CaGa2O4 (space group P21/c); r²SCAN shifted to the HSE06 gap; static refractive index n(0) 1.76; electronic part of the relative permittivity (εel) 3.08; optical constant n at 589 nm 1.78; long-wavelength Δn 0.041; birefringence at a wavelength of 589 nm 0.043; Abbe coefficient 43; vs lab value: CaGa2O4 (phase not stated): refractive index 1.751 (at 589 nm, least principal value)
Y₃ScS₆ (space group No. 148); r²SCAN shifted to the HSE06 gap; static refractive index n(0) 2.36; electronic part of the relative permittivity (εel) 5.57; optical constant n at 589 nm 2.49; long-wavelength Δn 0.039; birefringence at a wavelength of 589 nm 0.042; Abbe coefficient 14
CsNdHgTe₃ (space group No. 63); r²SCAN+rVV10 shifted to the HSE06 gap; static refractive index n(0) 2.69; electronic part of the relative permittivity (εel) 7.25; optical constant n at 589 nm 3.19; long-wavelength Δn 0.231; birefringence at a wavelength of 589 nm 0.371; photon energy at which the direct absorption coefficient reaches 1 μm⁻¹ 1.88 eV
Rb₂K₃NpO₆ (space group No. 12); r²SCAN shifted to the HSE06 gap; static refractive index n(0) 1.78; electronic part of the relative permittivity (εel) 3.18; optical constant n at 589 nm 1.83; long-wavelength Δn 0.013; birefringence at a wavelength of 589 nm 0.016; Abbe coefficient 23
layered perovskite Sr₂Nb₂O₇ (space group No. 36); r²SCAN shifted to the HSE06 gap; static refractive index n(0) 2.06; electronic part of the relative permittivity (εel) 4.24; optical constant n at 589 nm 2.11; long-wavelength Δn 0.042; birefringence at a wavelength of 589 nm 0.045; Abbe coefficient 28; vs lab value: refractive index 2.17 (at 589 nm, greatest principal value)
C38H34N6 (space group P-1); r²SCAN+rVV10 shifted to the HSE06 gap; static refractive index n(0) 2.06; electronic part of the relative permittivity (εel) 4.23; optical constant n at 589 nm 3.12; long-wavelength Δn 0.768; birefringence at a wavelength of 589 nm 3.006; photon energy at which the direct absorption coefficient reaches 1 μm⁻¹ 2.02 eV
BaAg₂SiSe₂S₂ (space group No. 5); r²SCAN+rVV10 shifted to the HSE06 gap; static refractive index n(0) 2.47; electronic part of the relative permittivity (εel) 6.11; optical constant n at 589 nm 2.64; long-wavelength Δn 0.154; birefringence at a wavelength of 589 nm 0.194; photon energy at which the direct absorption coefficient reaches 1 μm⁻¹ 2.87 eV
Cs₂K₂NaReO₆ (space group No. 12); r²SCAN shifted to the HSE06 gap; static refractive index n(0) 1.96; electronic part of the relative permittivity (εel) 3.85; optical constant n at 589 nm 2.04; long-wavelength Δn 0.053; birefringence at a wavelength of 589 nm 0.062; Abbe coefficient 16